Simulation summary

PBE predicts that a sheet of MoO3 has an effective mass of electrons of 0.68 m_e.
LDA gives yttrium monoaluminate [Imma] an effective mass of electrons of 0.76 m_e.
PBE gives F4LiTl [R-3m] an effective mass of electrons of 0.64 m_e.
WC gives a sheet of Hf2S6Sn an effective mass of electrons of 0.44 m_e.
vdW-DF-cx predicts that Al2BN3 [P3m1] (remark: doubtful) has an effective mass of electrons of 0.67 m_e.
PBE+D2 predicts that Al3AsPSb [P3m1] (at 4 GPa) has an effective mass of electrons of 0.33 m_e.
PBE gives GeN4SiSn [Pm] an effective mass of electrons of 0.27 m_e.
PBEsol predicts that Li3PS2Se2 [Fmm2] (-4.5% uniaxial strain along [001]) has an effective mass of electrons of 0.60 m_e.
LDA gives Cl2KNa [P-3m1] (+0.75% biaxial strain in the (0001) plane) an effective mass of electrons of 0.40 m_e.
LDA gives GaPO4 [I-4] (+3.6% uniaxial strain along [110]) an effective mass of electrons of 1.12 m_e.
rev-vdW-DF2 gives O6Si2Sn [C2] (-1% uniaxial strain along [001]) an effective mass of electrons of 0.55 m_e.
PBE gives MoSe5Te3W3 [Pm] (remark: doubtful) an effective mass of electrons of 0.76 m_e.
PBE predicts that Na8S3Se [Pm-3m] has an effective mass of electrons of 0.27 m_e.
PBEsol predicts that Ga5PAs4 [R3m] (+0.5% biaxial strain in the (0001) plane) has an effective mass of electrons of 0.04 m_e.
PBE predicts that HfSn2SiO8 [Pmmm] (-1% biaxial strain in the (001) plane) has an effective mass of electrons of 0.30 m_e.
r2SCAN gives Cl7Ga4 [R-3m] an effective mass of electrons of 0.77 m_e.
PBEsol predicts that Al3As2Sb [Cm] (+3% biaxial strain in the (001) plane) has an effective mass of electrons of 0.38 m_e.
GFN1-xTB (tight binding) predicts that ZrTi3O8 [P2] (+1.6% uniaxial strain along [001]) (remark: doubtful) has an effective mass of electrons of 4.14 m_e.
GFN1-xTB (tight binding) predicts that C5Si4Ti [R3m] (+2% biaxial strain in the (0001) plane, other dimensions held) has an effective mass of electrons of 1.70 m_e.
LDA predicts that MoTe4W [P-6m2] has an effective mass of electrons of 0.46 m_e.
PBE+D3 gives lanthanum aluminium oxide [Imma] (-2% biaxial strain in the (001) plane) an effective mass of electrons of 0.66 m_e.
LDA predicts that Cd7S5Se2 [I-4m2] (+3.38% shear strain between [001] and [110]) has an effective mass of electrons of 0.07 m_e.
PBE gives AlGa3N4 [P3m1] (-2.25% uniaxial strain along [11-20], other dimensions held) an effective mass of electrons of 0.22 m_e.
PBEsol predicts that GeO7Sc2Si [Cm] (on the lattice of In2GeSiO7) has an effective mass of electrons of 2.20 m_e.
PBEsol gives AlGaIn2O6 [R3] (at 4 GPa) an effective mass of electrons of 0.23 m_e.
PBEsol gives H2KO3PS [Cm] (+3% biaxial strain in the (100) plane) an effective mass of electrons of 0.45 m_e.
PBE predicts that AlGa3O6 [Cm] (+1.6% uniaxial strain along [010], other dimensions held) has an effective mass of electrons of 0.26 m_e.
GFN1-xTB (tight binding) predicts that α-trisilicon tetranitride [P31c] (+0.5% biaxial strain in the (0001) plane) has an effective mass of electrons of 0.87 m_e. In the lab, Si3N4 (amorphous) shows an electron mass of 0.5 m_e (film, approximate value).
PBEsol gives CrInO8V2 [C2/m] an effective mass of electrons of 1.19 m_e.
r2SCAN gives magnesium metagermanate [P4mm] an effective mass of electrons of 0.26 m_e.
PBE predicts that O9Pb3SnTi2 [Cm] (+1.5% shear strain between [001] and [010]) has an effective mass of electrons of 1.31 m_e.
r2SCAN gives wurtzite AlN [P63mc] an effective mass of electrons of 0.30 m_e.